According to PBEsol, with HSE06's band energies, tetragonal Cd4BeTe5 (I-4, No. 82) (carriers: electrons) has a μe (best axis, full e–ph matrix elements) of 1000 cm² V⁻¹ s⁻¹, an ab-plane electron mobility μe for tetragonal, trigonal or hexagonal symmetry of 990 cm² V⁻¹ s⁻¹, an electron mobility μn parallel to c (tetragonal, trigonal or hexagonal symmetry) of 1000 cm² V⁻¹ s⁻¹, an electron weighted mobility μw (mobility × DOS mass^(3/2)) of 42 cm² V⁻¹ s⁻¹, an electron momentum scattering time of 74 fs and an absolute value of the Seebeck coefficient S at n = 10¹⁸ cm⁻³ (n-type, same model) of 220 μV/K. At the PBEsol, with HSE06's band energies level, corundum-type In2O3 (R-3c) (carriers: electrons) shows a μe (best axis, full e–ph matrix elements) of 500 cm² V⁻¹ s⁻¹, an ab-plane electron mobility μe for tetragonal, trigonal or hexagonal symmetry of 500 cm² V⁻¹ s⁻¹, an electron mobility μn parallel to c (tetragonal, trigonal or hexagonal symmetry) of 450 cm² V⁻¹ s⁻¹, an electron weighted mobility μw (mobility × DOS mass^(3/2)) of 46 cm² V⁻¹ s⁻¹, an electron momentum scattering time of 60 fs and an absolute value of the Seebeck coefficient S at n = 10¹⁸ cm⁻³ (n-type, same model) of 240 μV/K.